Within linear response in r²SCAN, Ca₂InGa [Fm-3m, #225] (spin-orbit: if heavy) is found to have an EPC constant λ (r2SCAN, SOC-corrected where applicable) of 0.75.